Relaxed structures from a DFT study of these cases:
- MoO2Cl2 adsorbed on a full inhibitor layer of bis(dimethylamino)dimethylsilane (bound by SiMe2(NMe2)2 → SiC4H12N* + C2H6N*; 1.3 per nm²) on bare C54-TiSi2(001)
- the reaction MoO2Cl2 → MoO2Cl* + Cl* at a full inhibitor layer of bis(dimethylamino)dimethylsilane (bound by SiMe2(NMe2)2 → SiC4H12N* + C2H6N*; 1.3 per nm²) on bare C54-TiSi2(001)
- MoO2Cl2 adsorbed on a full inhibitor layer of bis(dimethylamino)dimethylsilane (bound by SiMe2(NMe2)2 → SiC4H12N* + C2H6N*; 1.3 per nm²), less one molecule per cell, on bare C54-TiSi2(001)
- the reaction MoO2Cl2 → MoO2Cl* + Cl* at a full inhibitor layer of bis(dimethylamino)dimethylsilane (bound by SiMe2(NMe2)2 → SiC4H12N* + C2H6N*; 1.3 per nm²), less one molecule per cell, on bare C54-TiSi2(001)

They can include metastable forms and reference structures, such as a clean host or a free molecule. Learned potentials proposed many of the starting structures, and made any amorphous part.

A slab (C12Cl2H36MoN4O2Si66Ti32), relaxed in r2SCAN+rVV10 with the first 48 atoms held:
155
Lattice="12.5473 0 0 -1.763 12.492 0 0 0 25" pbc="T T F"
Si 4.962 0.254 6
Ti 2.242 0.781 6
Si 12.07 1.307 6
Si 9.447 1.816 6
Ti 6.727 2.342 6
Si 4.008 2.869 6
Si 1.384 3.377 6
Ti 11.212 3.904 6
Si 8.493 4.43 6
Si 5.869 4.939 6
Ti 3.15 5.465 6
Si 0.43 5.992 6
Si 10.354 6.5 6
Ti 7.634 7.027 6
Si 4.915 7.553 6
Si 2.292 8.062 6
Ti -0.428 8.588 6
Si 9.4 9.115 6
Si 6.776 9.623 6
Ti 4.057 10.15 6
Si 1.338 10.676 6
Si -1.286 11.184 6
Ti 8.542 11.711 6
Si 5.822 12.238 6
Ti 0 0 8.127
Si 9.828 0.527 8.127
Si 7.204 1.035 8.127
Ti 4.485 1.562 8.127
Si 1.765 2.088 8.127
Si 11.689 2.596 8.127
Ti 8.97 3.123 8.127
Si 6.25 3.65 8.127
Si 3.627 4.158 8.127
Ti 0.907 4.684 8.127
Si 10.735 5.211 8.127
Si 8.112 5.719 8.127
Ti 5.392 6.246 8.127
Si 2.673 6.773 8.127
Si 0.049 7.281 8.127
Ti 9.877 7.808 8.127
Si 7.158 8.334 8.127
Si 4.534 8.842 8.127
Ti 1.815 9.369 8.127
Si -0.905 9.896 8.127
Si 9.019 10.404 8.127
Ti 6.299 10.931 8.127
Si 3.58 11.457 8.127
Si 0.956 11.965 8.127
Ti 6.289 0.003 10.235
Si 8.057 2.078 10.22
Ti 2.698 3.135 10.236
Si 7.23 11.979 10.229
Si 3.572 0.533 10.281
Si 0.936 1.034 10.278
Ti 10.766 1.526 10.34
Si 5.387 2.63 10.293
Si -0.002 3.616 10.273
Si 9.872 4.185 10.273
Ti 7.172 4.679 10.275
Si 4.47 5.202 10.297
Si 1.844 5.714 10.3
Ti -0.871 6.225 10.272
Si 8.974 6.717 10.267
Si 6.27 7.312 10.265
Si 0.896 8.324 10.312
Si 10.825 8.825 10.301
Ti 8.084 9.367 10.292
Si 5.368 9.905 10.298
Si 2.779 10.417 10.297
Ti 0.06 10.929 10.298
Si 9.87 11.425 10.297
Ti 3.601 7.847 10.365
Ti 8.456 0.78 12.35
Si 5.767 1.319 12.317
Si 3.133 1.798 12.321
Si 10.19 2.957 12.3
Si 7.604 3.195 12.273
Si -0.463 4.794 12.309
Si 6.645 6.104 12.3
Si 8.56 7.891 12.313
Si 7.589 10.86 12.292
Si -0.546 12.313 12.326
Si 2.166 4.411 12.379
Si 4.091 6.412 12.378
Si 11.075 7.487 12.382
Si 0.66 9.631 12.422
Si 4.985 11.17 12.366
Ti 0.428 2.344 12.548
Ti 5.889 8.583 12.535
Ti 2.312 11.791 12.547
Si 11.216 0.141 12.585
Ti 1.287 6.992 12.611
Ti 10.385 10.05 12.604
Ti 4.929 3.855 12.659
Ti 9.33 5.409 12.653
Si 3.3 9.266 12.672
Mo -0.36 8.605 14.274
O 0.768 7.032 14.355
O 10.501 9.553 14.351
N 5.056 3.546 14.592
N 9.221 5.356 14.614
N 6.054 8.588 14.749
Si 11.45 0.825 14.832
H 6.354 1.892 14.834
N 0.03 2.276 14.778
H 7.626 3.976 14.756
Cl 1.791 11.9 14.775
H 9.182 1.96 14.94
H 3.705 5.129 14.917
Si 4.262 9.011 14.948
H 11.029 3.724 14.969
H 5.744 6.505 15.012
H 7.433 7.029 15.027
H 8.031 9.322 14.95
H 6.773 10.578 14.977
H 1.81 1.129 15.056
H 10.899 6.556 15.051
H 1.991 2.88 15.23
H 0.116 4.342 15.245
C 6.421 7.287 15.343
C 7.022 9.568 15.296
C 1.337 2.032 15.434
C 5.638 2.491 15.4
C 11.999 3.487 15.404
C 8.298 4.553 15.391
C 4.286 4.401 15.479
C 10.022 6.14 15.544
H 3.15 6.82 15.525
H 4.591 11.48 15.492
C 9.773 1.281 15.558
H 9.221 0.341 15.668
H -1.136 11.707 15.727
H 4.862 1.812 15.776
H 7.671 5.177 16.045
H 9.448 6.972 15.979
C 3.416 7.746 16.021
C 4.309 10.558 16.002
C 10.425 12.076 16.005
H 3.586 3.81 16.086
H 8.841 3.865 16.054
H 9.776 11.202 16.071
H 4.936 4.936 16.185
H 6.161 2.913 16.272
H 2.477 8.201 16.35
H 10.37 5.518 16.38
H 6.391 7.343 16.439
H 7.022 9.535 16.392
H 3.325 10.702 16.442
H 1.216 1.934 16.519
H 11.884 3.336 16.485
H 9.843 1.723 16.557
Cl 0.041 9.114 16.572
H 5.019 10.369 16.812
H 4.015 7.525 16.91
H 12.257 0.034 17.001

A slab (C12Cl2H36MoN4O2Si66Ti32), relaxed in r2SCAN+rVV10 with the first 48 atoms held:
155
Lattice="12.5473 0 0 -1.763 12.492 0 0 0 25" pbc="T T F"
Si 4.962 0.254 6
Ti 2.242 0.781 6
Si 12.07 1.307 6
Si 9.447 1.816 6
Ti 6.727 2.342 6
Si 4.008 2.869 6
Si 1.384 3.377 6
Ti 11.212 3.904 6
Si 8.493 4.43 6
Si 5.869 4.939 6
Ti 3.15 5.465 6
Si 0.43 5.992 6
Si 10.354 6.5 6
Ti 7.634 7.027 6
Si 4.915 7.553 6
Si 2.292 8.062 6
Ti -0.428 8.588 6
Si 9.4 9.115 6
Si 6.776 9.623 6
Ti 4.057 10.15 6
Si 1.338 10.676 6
Si -1.286 11.184 6
Ti 8.542 11.711 6
Si 5.822 12.238 6
Ti 0 0 8.127
Si 9.828 0.527 8.127
Si 7.204 1.035 8.127
Ti 4.485 1.562 8.127
Si 1.765 2.088 8.127
Si 11.689 2.596 8.127
Ti 8.97 3.123 8.127
Si 6.25 3.65 8.127
Si 3.627 4.158 8.127
Ti 0.907 4.684 8.127
Si 10.735 5.211 8.127
Si 8.112 5.719 8.127
Ti 5.392 6.246 8.127
Si 2.673 6.773 8.127
Si 0.049 7.281 8.127
Ti 9.877 7.808 8.127
Si 7.158 8.334 8.127
Si 4.534 8.842 8.127
Ti 1.815 9.369 8.127
Si -0.905 9.896 8.127
Si 9.019 10.404 8.127
Ti 6.299 10.931 8.127
Si 3.58 11.457 8.127
Si 0.956 11.965 8.127
Ti 6.29 0.002 10.234
Si 8.058 2.079 10.22
Ti 2.697 3.136 10.236
Si 7.23 11.977 10.229
Si 3.571 0.535 10.282
Si 0.936 1.035 10.278
Ti 10.765 1.526 10.34
Si 5.386 2.629 10.296
Si -0.003 3.616 10.273
Si 9.871 4.186 10.273
Ti 7.171 4.678 10.276
Si 4.469 5.203 10.298
Si 1.843 5.716 10.301
Ti -0.873 6.226 10.271
Si 8.972 6.718 10.267
Si 6.269 7.312 10.265
Si 0.894 8.324 10.311
Si 10.825 8.826 10.3
Ti 8.084 9.367 10.292
Si 5.367 9.906 10.298
Si 2.78 10.417 10.299
Ti 0.059 10.929 10.296
Si 9.871 11.423 10.296
Ti 3.6 7.848 10.365
Ti 8.463 0.781 12.347
Si 5.77 1.319 12.319
Si 3.13 1.799 12.321
Si 10.193 2.958 12.3
Si 7.604 3.194 12.275
Si -0.459 4.796 12.309
Si 6.645 6.104 12.298
Si 8.563 7.892 12.313
Si 7.591 10.859 12.293
Si -0.547 12.312 12.325
Si 2.161 4.413 12.378
Si 4.093 6.416 12.38
Si 11.075 7.487 12.381
Si 0.658 9.635 12.42
Si 4.989 11.175 12.367
Ti 0.429 2.344 12.55
Ti 5.89 8.584 12.535
Ti 2.31 11.794 12.549
Si 11.217 0.14 12.583
Ti 1.289 6.998 12.613
Ti 10.388 10.05 12.604
Ti 4.923 3.857 12.657
Ti 9.333 5.411 12.653
Si 3.299 9.268 12.673
Mo -0.359 8.605 14.273
O 0.753 7.02 14.355
O 10.5 9.546 14.351
N 5.031 3.563 14.594
N 9.224 5.361 14.613
N 6.052 8.589 14.748
Si 11.442 0.821 14.831
H 6.365 1.938 14.839
N 0.022 2.272 14.778
H 7.572 4.05 14.752
Cl 1.809 11.925 14.781
H 9.174 1.956 14.927
H 3.642 5.113 14.925
Si 4.262 9.015 14.949
H 11.024 3.723 14.963
H 5.745 6.505 15.009
H 7.432 7.033 15.03
H 8.03 9.323 14.952
H 6.772 10.579 14.976
H 1.801 1.123 15.058
H 10.944 6.501 15.057
H 1.98 2.874 15.24
H 0.11 4.337 15.246
C 6.418 7.289 15.342
C 7.02 9.569 15.296
C 1.326 2.024 15.438
C 5.628 2.514 15.401
C 11.991 3.484 15.402
C 8.285 4.574 15.388
C 9.76 1.273 15.548
C 4.247 4.403 15.484
C 10.042 6.128 15.541
H 3.139 6.829 15.515
H 4.597 11.483 15.499
H 9.204 0.332 15.646
H -1.145 11.703 15.73
H 4.862 1.815 15.76
H 8.811 3.841 16.015
H 9.495 6.988 15.953
C 3.414 7.749 16.018
C 4.309 10.561 16.005
C 10.415 12.073 16.005
H 3.571 3.797 16.102
H 7.704 5.204 16.077
H 9.766 11.198 16.071
H 4.891 4.958 16.181
H 6.129 2.942 16.281
H 10.354 5.507 16.391
H 6.386 7.345 16.438
H 2.479 8.208 16.352
H 7.019 9.536 16.392
H 3.324 10.708 16.441
H 9.823 1.71 16.549
H 1.201 1.922 16.523
H 11.871 3.334 16.482
Cl 0.06 9.126 16.562
H 5.014 10.368 16.819
H 4.016 7.518 16.901
H 12.245 0.032 17.001

A slab (C12Cl2H36MoN4O2Si66Ti32), relaxed in r2SCAN+rVV10 with the first 48 atoms held:
155
Lattice="12.5473 0 0 -1.763 12.492 0 0 0 25" pbc="T T F"
Si 4.962 0.254 6
Ti 2.242 0.781 6
Si 12.07 1.307 6
Si 9.447 1.816 6
Ti 6.727 2.342 6
Si 4.008 2.869 6
Si 1.384 3.377 6
Ti 11.212 3.904 6
Si 8.493 4.43 6
Si 5.869 4.939 6
Ti 3.15 5.465 6
Si 0.43 5.992 6
Si 10.354 6.5 6
Ti 7.634 7.027 6
Si 4.915 7.553 6
Si 2.292 8.062 6
Ti -0.428 8.588 6
Si 9.4 9.115 6
Si 6.776 9.623 6
Ti 4.057 10.15 6
Si 1.338 10.676 6
Si -1.286 11.184 6
Ti 8.542 11.711 6
Si 5.822 12.238 6
Ti 0 0 8.127
Si 9.828 0.527 8.127
Si 7.204 1.035 8.127
Ti 4.485 1.562 8.127
Si 1.765 2.088 8.127
Si 11.689 2.596 8.127
Ti 8.97 3.123 8.127
Si 6.25 3.65 8.127
Si 3.627 4.158 8.127
Ti 0.907 4.684 8.127
Si 10.735 5.211 8.127
Si 8.112 5.719 8.127
Ti 5.392 6.246 8.127
Si 2.673 6.773 8.127
Si 0.049 7.281 8.127
Ti 9.877 7.808 8.127
Si 7.158 8.334 8.127
Si 4.534 8.842 8.127
Ti 1.815 9.369 8.127
Si -0.905 9.896 8.127
Si 9.019 10.404 8.127
Ti 6.299 10.931 8.127
Si 3.58 11.457 8.127
Si 0.956 11.965 8.127
Si 3.571 0.516 10.235
Si 8.052 2.083 10.221
Si 2.792 10.37 10.241
Si 7.246 11.972 10.231
Ti 6.277 0.003 10.256
Si 0.922 1.025 10.311
Ti 10.759 1.56 10.264
Si 5.382 2.65 10.28
Ti 2.681 3.12 10.327
Si -0.011 3.63 10.277
Si 9.87 4.169 10.289
Ti 7.172 4.676 10.284
Si 4.467 5.2 10.296
Si 1.823 5.744 10.29
Ti -0.878 6.239 10.284
Si 8.984 6.709 10.275
Si 6.297 7.29 10.258
Ti 3.62 7.826 10.346
Si 0.886 8.316 10.284
Si 10.794 8.859 10.314
Ti 8.1 9.361 10.309
Si 5.42 9.857 10.26
Ti 0.077 10.929 10.253
Si 9.881 11.454 10.346
Ti 8.429 0.774 12.333
Si 5.759 1.396 12.323
Si 10.23 2.878 12.329
Si 7.626 3.206 12.289
Si -0.468 4.805 12.326
Si 6.659 6.108 12.311
Si 8.593 7.847 12.336
Si 0.802 9.631 12.316
Si 7.575 10.865 12.316
Si 5.035 11.067 12.292
Ti 2.426 11.718 12.306
Si 3.239 1.63 12.352
Si 2.096 4.551 12.372
Si 4.07 6.41 12.368
Si 11.125 7.573 12.4
Si -0.287 12.247 12.406
Si 11.06 0.378 12.513
Ti 0.425 2.333 12.537
Ti 1.255 7.031 12.508
Ti 5.916 8.595 12.515
Ti 4.89 3.885 12.647
Ti 9.374 5.398 12.65
Ti 10.309 10.118 12.625
Si 3.288 9.178 12.654
O -0.945 11.363 13.654
Mo -0.403 9.075 14.272
O 10.292 9.418 14.387
N 4.837 3.67 14.605
N 9.13 5.32 14.605
Si 11.476 1.058 14.787
N 0.387 2.159 14.796
H 7.595 3.885 14.77
N 5.968 8.817 14.763
H 6.083 1.982 14.871
H 3.589 5.347 14.914
Cl 0.839 7.029 14.902
Si 4.165 9.164 14.917
H 9.855 2.972 15.034
H 11.851 3.977 15.045
H 5.718 6.723 15.02
H 10.705 6.671 14.983
H 6.615 10.83 14.998
H 4.447 11.698 14.951
H 1.715 0.514 15.087
H 2.469 2.126 15.15
H 7.391 7.301 15.062
H 7.894 9.606 15.134
H 1.042 4.098 15.316
H 9.118 1.416 15.409
C 1.584 1.542 15.418
C 5.397 2.617 15.432
C 8.114 4.63 15.373
C 6.366 7.526 15.364
C 6.851 9.836 15.373
C 10.034 2.012 15.511
C 0.167 3.463 15.464
C 4.095 4.565 15.478
C 9.929 6.125 15.516
C 3.95 10.926 15.539
H 2.875 11.136 15.56
H 4.609 1.971 15.85
H 7.353 5.319 15.761
H 9.077 11.487 15.929
H 10.831 11.558 15.879
C 9.936 12.157 16.005
H 3.332 4.019 16.054
H 9.314 6.861 16.055
H 8.551 4.125 16.245
H 4.763 5.034 16.217
H 3.526 7.046 16.166
H 5.947 3.042 16.284
H 10.413 5.49 16.274
C 3.566 8.116 16.344
Cl 0.479 10.067 16.259
H 1.482 1.538 16.51
H 0.013 3.324 16.542
H 6.322 7.573 16.459
H 6.736 9.832 16.465
H 10.192 2.173 16.583
H 2.568 8.457 16.623
H 4.305 10.994 16.573
H 11.688 0.103 17.01
H 4.235 8.304 17.191

A slab (C12Cl2H36MoN4O2Si66Ti32), relaxed in r2SCAN+rVV10 with the first 48 atoms held:
155
Lattice="12.5473 0 0 -1.763 12.492 0 0 0 25" pbc="T T F"
Si 4.962 0.254 6
Ti 2.242 0.781 6
Si 12.07 1.307 6
Si 9.447 1.816 6
Ti 6.727 2.342 6
Si 4.008 2.869 6
Si 1.384 3.377 6
Ti 11.212 3.904 6
Si 8.493 4.43 6
Si 5.869 4.939 6
Ti 3.15 5.465 6
Si 0.43 5.992 6
Si 10.354 6.5 6
Ti 7.634 7.027 6
Si 4.915 7.553 6
Si 2.292 8.062 6
Ti -0.428 8.588 6
Si 9.4 9.115 6
Si 6.776 9.623 6
Ti 4.057 10.15 6
Si 1.338 10.676 6
Si -1.286 11.184 6
Ti 8.542 11.711 6
Si 5.822 12.238 6
Ti 0 0 8.127
Si 9.828 0.527 8.127
Si 7.204 1.035 8.127
Ti 4.485 1.562 8.127
Si 1.765 2.088 8.127
Si 11.689 2.596 8.127
Ti 8.97 3.123 8.127
Si 6.25 3.65 8.127
Si 3.627 4.158 8.127
Ti 0.907 4.684 8.127
Si 10.735 5.211 8.127
Si 8.112 5.719 8.127
Ti 5.392 6.246 8.127
Si 2.673 6.773 8.127
Si 0.049 7.281 8.127
Ti 9.877 7.808 8.127
Si 7.158 8.334 8.127
Si 4.534 8.842 8.127
Ti 1.815 9.369 8.127
Si -0.905 9.896 8.127
Si 9.019 10.404 8.127
Ti 6.299 10.931 8.127
Si 3.58 11.457 8.127
Si 0.956 11.965 8.127
Si 8.05 2.082 10.227
Ti 0.01 10.949 10.248
Si 7.219 11.986 10.234
Ti 4.514 12.483 10.219
Si 3.574 0.481 10.259
Si 0.925 1.064 10.262
Ti 10.761 1.543 10.35
Si 5.399 2.576 10.332
Ti 2.705 3.122 10.31
Si -0.002 3.631 10.277
Si 9.863 4.193 10.277
Ti 7.165 4.68 10.302
Si 4.477 5.202 10.305
Si 1.837 5.736 10.282
Ti -0.875 6.237 10.291
Si 8.972 6.717 10.272
Si 6.296 7.322 10.265
Ti 3.635 7.81 10.304
Si 0.928 8.266 10.259
Si 10.817 8.826 10.289
Ti 8.101 9.379 10.3
Si 5.376 9.911 10.307
Si 2.771 10.383 10.314
Si 9.858 11.463 10.285
Si 0.498 9.667 12.25
Si 3.199 1.624 12.329
Si 10.202 2.976 12.309
Si 7.605 3.192 12.304
Si -0.417 4.809 12.339
Si 6.655 6.142 12.324
Si 8.601 7.908 12.314
Si 7.592 10.887 12.313
Si -0.649 12.307 12.273
Ti 8.449 0.786 12.354
Si 5.773 1.179 12.398
Si 2.141 4.544 12.361
Si 4.11 6.44 12.386
Si 11.11 7.579 12.409
Ti 10.323 10.105 12.436
Si 4.911 11.224 12.364
Ti 0.469 2.353 12.523
Ti 5.907 8.646 12.545
Ti 2.193 11.635 12.488
Ti 4.92 3.851 12.64
Ti 1.302 7.084 12.575
Si 3.295 9.044 12.552
Si 11.144 0.159 12.687
Ti 9.381 5.445 12.662
O 1.04 10.408 13.772
Mo -0.157 8.818 14.332
O 0.967 7.328 14.417
N 4.952 3.579 14.585
N 9.288 5.443 14.626
N 0.338 2.148 14.77
H 7.334 4.636 14.776
N 5.879 8.941 14.786
Si 4.042 9.057 14.846
Cl 10.149 9.631 14.812
Si 11.419 1.03 14.904
H 6.406 2.073 14.868
H 3.486 5.067 14.881
H 1.689 0.507 14.989
H 9.777 2.956 14.953
H 11.194 6.269 15.025
H 6.189 11.03 15.016
H 3.897 11.597 15.03
H 2.434 2.11 15.071
H 11.816 3.954 15.073
H 5.915 6.835 15.063
H 7.492 7.638 15.154
H 7.641 10.031 15.193
H 1.012 4.082 15.315
C 1.555 1.524 15.353
C 5.621 2.595 15.414
C 8.167 4.95 15.407
C 6.434 7.725 15.415
C 6.572 10.09 15.406
H 9.056 1.434 15.474
C 9.965 2.047 15.521
C 0.14 3.441 15.468
C 4.129 4.401 15.455
C 10.263 6.016 15.538
C 3.605 10.717 15.606
H 4.908 1.842 15.785
H 3.488 6.784 15.778
H 2.523 10.727 15.755
H 8.461 4.096 16.033
H 9.874 6.922 16.024
H 3.484 3.781 16.095
H 4.754 5.005 16.13
H 7.8 5.721 16.097
C 3.45 7.816 16.102
H 6.074 3.073 16.294
H 10.512 5.306 16.343
H 2.414 8.057 16.346
H 10.875 11.744 16.275
H 1.483 1.498 16.446
C 10.007 12.394 16.357
H 0.008 3.283 16.547
H 6.345 7.776 16.507
H 6.436 10.072 16.495
H 9.135 11.763 16.544
H 10.112 2.318 16.572
Cl 0.247 9.464 16.619
H 4.072 10.784 16.594
H 4.047 7.926 17.013
H 11.899 0.547 17.234

A slab (C12Cl2H36MoN4O2Si66Ti32), relaxed in r2SCAN+rVV10 with the first 48 atoms held:
155
Lattice="12.5473 0 0 -1.763 12.492 0 0 0 25" pbc="T T F"
Si 4.962 0.254 6
Ti 2.242 0.781 6
Si 12.07 1.307 6
Si 9.447 1.816 6
Ti 6.727 2.342 6
Si 4.008 2.869 6
Si 1.384 3.377 6
Ti 11.212 3.904 6
Si 8.493 4.43 6
Si 5.869 4.939 6
Ti 3.15 5.465 6
Si 0.43 5.992 6
Si 10.354 6.5 6
Ti 7.634 7.027 6
Si 4.915 7.553 6
Si 2.292 8.062 6
Ti -0.428 8.588 6
Si 9.4 9.115 6
Si 6.776 9.623 6
Ti 4.057 10.15 6
Si 1.338 10.676 6
Si -1.286 11.184 6
Ti 8.542 11.711 6
Si 5.822 12.238 6
Ti 0 0 8.127
Si 9.828 0.527 8.127
Si 7.204 1.035 8.127
Ti 4.485 1.562 8.127
Si 1.765 2.088 8.127
Si 11.689 2.596 8.127
Ti 8.97 3.123 8.127
Si 6.25 3.65 8.127
Si 3.627 4.158 8.127
Ti 0.907 4.684 8.127
Si 10.735 5.211 8.127
Si 8.112 5.719 8.127
Ti 5.392 6.246 8.127
Si 2.673 6.773 8.127
Si 0.049 7.281 8.127
Ti 9.877 7.808 8.127
Si 7.158 8.334 8.127
Si 4.534 8.842 8.127
Ti 1.815 9.369 8.127
Si -0.905 9.896 8.127
Si 9.019 10.404 8.127
Ti 6.299 10.931 8.127
Si 3.58 11.457 8.127
Si 0.956 11.965 8.127
Ti 6.291 0.002 10.233
Si 8.058 2.079 10.219
Ti 2.697 3.135 10.24
Si 7.23 11.978 10.228
Si 3.574 0.529 10.278
Si 0.936 1.033 10.279
Ti 10.766 1.526 10.34
Si 5.386 2.628 10.296
Si -0.001 3.617 10.272
Si 9.871 4.185 10.275
Ti 7.171 4.678 10.274
Si 4.468 5.205 10.298
Si 1.842 5.719 10.298
Ti -0.872 6.226 10.27
Si 8.973 6.717 10.266
Si 6.27 7.311 10.264
Si 0.896 8.324 10.312
Si 10.824 8.826 10.301
Ti 8.084 9.368 10.294
Si 5.366 9.905 10.297
Si 2.779 10.415 10.3
Ti 0.058 10.929 10.296
Si 9.871 11.423 10.296
Ti 3.601 7.847 10.366
Ti 8.459 0.782 12.346
Si 5.771 1.317 12.32
Si 3.134 1.787 12.316
Si 10.187 2.954 12.303
Si 7.597 3.196 12.272
Si -0.464 4.795 12.308
Si 6.646 6.102 12.296
Si 8.562 7.888 12.312
Si 7.589 10.862 12.293
Si -0.548 12.309 12.326
Si 2.154 4.422 12.372
Si 4.095 6.415 12.382
Si 11.073 7.484 12.382
Si 0.649 9.636 12.42
Si 4.989 11.173 12.364
Ti 0.432 2.345 12.547
Ti 5.892 8.583 12.533
Ti 2.309 11.792 12.549
Si 11.213 0.142 12.588
Ti 1.289 7.002 12.611
Ti 10.389 10.051 12.604
Ti 4.918 3.858 12.655
Ti 9.333 5.41 12.652
Si 3.299 9.265 12.673
Mo -0.365 8.602 14.272
O 0.756 7.024 14.354
O 10.493 9.543 14.351
N 5.013 3.559 14.593
N 9.232 5.365 14.612
H 7.572 4.063 14.743
N 6.058 8.587 14.745
Si 11.454 0.824 14.835
H 6.382 1.96 14.83
N 0.034 2.276 14.775
Cl 1.807 11.913 14.781
H 3.545 5.035 14.94
Si 4.269 9.015 14.946
H 8.038 9.315 14.947
H 9.176 1.939 14.952
H 11.033 3.723 14.97
H 5.745 6.503 15.01
H 7.434 7.027 15.03
H 6.784 10.575 14.97
H 1.81 1.124 15.052
H 10.969 6.472 15.069
H 1.999 2.876 15.21
H 0.122 4.342 15.235
C 6.421 7.286 15.342
C 7.029 9.565 15.291
C 1.343 2.032 15.425
C 5.638 2.522 15.396
C 12.005 3.488 15.4
C 8.287 4.579 15.383
C 4.21 4.374 15.491
C 10.052 6.128 15.543
H 3.2 6.809 15.514
H 4.602 11.484 15.491
C 9.784 1.28 15.577
H 9.242 0.337 15.716
H -1.122 11.707 15.71
H 4.888 1.808 15.76
H 9.518 7.006 15.934
H 8.808 3.839 16.005
C 3.425 7.746 16.012
C 4.318 10.563 16
C 10.441 12.075 15.999
H 3.593 3.742 16.144
H 7.709 5.208 16.075
H 9.794 11.199 16.072
H 4.84 4.981 16.155
H 6.136 2.958 16.274
H 2.467 8.179 16.313
H 10.335 5.512 16.408
H 6.388 7.346 16.437
H 7.028 9.533 16.386
H 3.334 10.709 16.44
H 1.228 1.943 16.512
H 11.897 3.341 16.482
H 9.865 1.746 16.564
Cl 0.041 9.113 16.567
H 5.028 10.372 16.81
H 4.009 7.547 16.916
H 12.284 0.033 16.995

A slab (C6Cl2H18MoN2O2Si65Ti32), relaxed in r2SCAN+rVV10 with the first 48 atoms held:
128
Lattice="12.5473 0 0 -1.763 12.492 0 0 0 22.5" pbc="T T F"
Si 4.962 0.254 6
Ti 2.242 0.781 6
Si 12.07 1.307 6
Si 9.447 1.816 6
Ti 6.727 2.342 6
Si 4.008 2.869 6
Si 1.384 3.377 6
Ti 11.212 3.904 6
Si 8.493 4.43 6
Si 5.869 4.939 6
Ti 3.15 5.465 6
Si 0.43 5.992 6
Si 10.354 6.5 6
Ti 7.634 7.027 6
Si 4.915 7.553 6
Si 2.292 8.062 6
Ti -0.428 8.588 6
Si 9.4 9.115 6
Si 6.776 9.623 6
Ti 4.057 10.15 6
Si 1.338 10.676 6
Si -1.286 11.184 6
Ti 8.542 11.711 6
Si 5.822 12.238 6
Ti 0 0 8.127
Si 9.828 0.527 8.127
Si 7.204 1.035 8.127
Ti 4.485 1.562 8.127
Si 1.765 2.088 8.127
Si 11.689 2.596 8.127
Ti 8.97 3.123 8.127
Si 6.25 3.65 8.127
Si 3.627 4.158 8.127
Ti 0.907 4.684 8.127
Si 10.735 5.211 8.127
Si 8.112 5.719 8.127
Ti 5.392 6.246 8.127
Si 2.673 6.773 8.127
Si 0.049 7.281 8.127
Ti 9.877 7.808 8.127
Si 7.158 8.334 8.127
Si 4.534 8.842 8.127
Ti 1.815 9.369 8.127
Si -0.905 9.896 8.127
Si 9.019 10.404 8.127
Ti 6.299 10.931 8.127
Si 3.58 11.457 8.127
Si 0.956 11.965 8.127
Ti 6.285 0.018 10.207
Si 8.036 2.089 10.248
Si 9.884 4.164 10.231
Ti 11.647 6.246 10.217
Si 8.946 6.777 10.235
Si 2.697 10.464 10.244
Si 3.572 0.505 10.276
Si 0.927 1.048 10.297
Si 5.394 2.588 10.318
Ti 2.688 3.12 10.292
Si -0.009 3.659 10.309
Ti 7.181 4.687 10.306
Si 4.493 5.145 10.253
Si 1.821 5.747 10.281
Si 6.297 7.305 10.291
Ti 3.626 7.803 10.29
Si 0.918 8.307 10.315
Si 10.821 8.828 10.29
Ti 8.083 9.385 10.326
Si 5.363 9.942 10.314
Ti 0.014 10.926 10.322
Si 9.86 11.443 10.316
Si 7.251 11.969 10.271
Ti 10.766 1.541 10.362
Si 3.201 1.662 12.343
Si 10.256 3.027 12.304
Si 7.67 3.256 12.346
Si 4.078 6.322 12.27
Si 8.561 7.904 12.328
Si 3.351 9.324 12.272
Ti 8.46 0.792 12.381
Si 5.785 1.242 12.378
Si 2.145 4.531 12.352
Si -0.463 4.983 12.361
Ti 9.399 5.472 12.359
Si 6.645 6.116 12.382
Si 11.184 7.507 12.36
Si 0.493 9.513 12.415
Si 7.469 10.803 12.404
Si 4.925 11.321 12.391
Si -0.6 12.333 12.367
Ti 5.745 8.579 12.52
Ti 2.26 11.652 12.498
Ti 0.452 2.413 12.555
Ti 4.915 3.87 12.645
Ti 1.358 7.046 12.593
Ti 10.341 10.084 12.557
Si 11.181 0.214 12.675
O 4.103 8.815 13.902
Mo 2.195 9.099 14.282
O 1.624 7.344 14.453
N 4.862 3.851 14.597
N 0.24 2.436 14.78
Cl 10.189 9.719 14.807
Si 11.433 1.173 14.884
H 5.688 1.926 14.902
H 3.959 5.756 14.851
H 1.796 0.992 15.013
H 9.515 2.872 15.026
Cl 2.015 11.415 14.986
H 2.316 2.683 15.105
H 11.521 4.125 15.059
H 0.695 4.44 15.287
C 1.523 1.98 15.376
C 4.397 4.948 15.434
H 9.072 1.248 15.545
C 5.355 2.797 15.466
C -0.102 3.711 15.454
C 9.875 1.996 15.563
H 5.226 5.361 16.028
H 6.201 3.156 16.072
H 3.633 4.596 16.143
H -1.46 11.961 16.105
H 4.573 2.467 16.166
C 11.947 0.047 16.285
H 1.446 1.943 16.469
H -0.213 3.552 16.534
H 9.38 11.833 16.497
H 10.025 2.268 16.612
H 12.093 0.673 17.172
